Simulation summary

When an added cobalt atom in amorphous SiO₂ of low density (defect charge -1, energetically preferred site of each cell, arithmetic mean over cells) is calculated with r²SCAN (remark: this method missed its lab check; the glass is a bond-switching model), the separation of the cobalt atom from its closest neighbor is 1.85 Å.